Simulation summary

ordered In₀.₂₅Ga₀.₅Al₀.₂₅P in C2 by HSEsol → theoretical bandgap energy 1.80 eV
CoNiAl2 in P4/mmm, (110) surface, 8.0 Å film by GGA-PBEsol → mean density of states in a window of roughly ±0.2 eV centred on E_F 0.626 states/eV per atom
Na₃InO₂ in Pmmm, neutral In vacancy, supercell of 24 atoms by r²SCAN → mean density of states in a window of roughly ±0.4 eV centred on E_F 0.205 states/eV per atom
ZnCu₄ in I4/m by GGA-PBEsol → mean density of states in a window of roughly ±0.4 eV centred on E_F 0.280 states/eV per atom
ZrCrN₂ in P4/mmm by GGA-PBEsol (remark: without LO-TO splitting) → top zone-centre optical mode 568 1/cm
ordered Hf₀.₅Ti₀.₅O₂ in Pmc2₁ by GGA-PBEsol → static k value 14.8 [measured: Hf0.5Ti0.5O2 (phase not stated): static permittivity 34.6 (ceramic, furnace-cooled (low) form)]
IrNbSi in Pnma, (001) face, d_slab = 10.9 Å by revPBE → mean density of states in a window of roughly ±0.2 eV centred on E_F 0.691 states/eV per atom
Ta3MoCo2 in Fmm2, (110) surface, 6.4 Å film by EAM (force field) → surface energy σ 2.26 J m⁻²
NiCoFe₂ in Pmmm, (110) face, d_slab = 8.1 Å by MEAM (force field) → surface energy σ 2.02 J m⁻²
Sr2HfTiO6 in I4/m by MACE-MPA-0 (machine-learned potential) → cell volume per atom 13.1 Å³/atom
ordered Hg₀.₅Cd₀.₅Se₀.₅Te₀.₅ in R3m, (112̄0) face, d_slab = 9.1 Å by GGA-PBE → theoretical E_g (direct) 0.974 eV
Al2Ga2PAs2Sb in P2 by PET-OMat-S (machine-learned potential) → arithmetic mean of the Voigt and Reuss shear moduli 37.19 GPa, Young's modulus (Voigt–Reuss–Hill average) 92.71 GPa, max. Γ phonon freq. (computed cell) 374.4 1/cm, formation energy referenced to the P4̄2m phases of Ga₄PAs₂Sb and Al₄PAs₂Sb 0.872 meV per atom, VRH Poisson's ratio 0.246, H_V (empirical estimate) 5.616 GPa
transjordanite (dinickel phosphide) by GGA-PBE → mean density of states in a window of roughly ±0.4 eV centred on E_F 0.527 states/eV per atom
BiZn in Pbca by PET-OMAD-S (machine-learned potential) → ΔH_f 0.13 eV per atom
Nb3Sb in P42/mmc, under -2.4% of biaxial strain in the (001) plane by r²SCAN → mean density of states in a window of roughly ±0.4 eV centred on E_F 0.494 states/eV per atom
CdSrSbF in P4/nmm by PET-MAD-S 1.6 (machine-learned potential) → ΔH_f -1.98 eV per atom
Mo3WP4Br4, sheet by GGA-PBEsol (remark: doubtful) → valence band maximum below the vacuum level 3.45 eV
SnTiBiNaO₆ in R3 by HSE → theoretical bandgap energy 3.50 eV
ordered YCI₀.₂₅Br₀.₇₅, 2D slab by GGA-PBE (remark: doubtful) → mean density of states in a window of roughly ±0.4 eV centred on E_F 0.239 states/eV per atom
ZnHgTe2 in R3m, (11-20) surface, 11.3 Å film by HSE → conduction band minimum below the vacuum level 4.00 eV
VTi₂C₃ in Immm, (001) face, d_slab = 9.0 Å by LDA → mean density of states in a window of roughly ±0.2 eV centred on E_F 0.453 states/eV per atom
ordered Ga₀.₅Al₀.₅Sb in R3m, Se substitutional on Sb (next to 3 Al and 1 Ga), sublattice concentration 1/14 by GGA-PBE → theoretical largest gap near E_F 0.215 eV, theoretical gap between the highest occupied and lowest unoccupied levels 0.000 eV
beta-brass (CuZn) in Pm-3m, (110) surface, 12.4 Å film by GGA-PBEsol → surface energy σ 1.36 J m⁻²
SnAg₂BaS₄ in I222, (001) face, d_slab = 8.3 Å by PBEsol+D3(BJ) → valence band maximum below the vacuum level 5.32 eV